Within PET-OMat-S (machine-learned potential), CdIn2SnAsP3 (Cm) is found to have a Debye temperature from elastic constants of 273.7 K.
Cd2F6KRb (Fm-3m, #225) was studied in PET-MAD-S 1.6 (machine-learned potential), where its Debye temperature from elastic constants equals 310.6 K.
PbSe4Zn3 (Pm-3m, #221) was studied in MACE-MPA-0 (machine-learned potential), where its Debye temperature from elastic constants equals 255.0 K.
Zr2CrZn (P4/mmm) was studied in GGA-PBEsol, where its Debye temperature from elastic constants equals 277.2 K.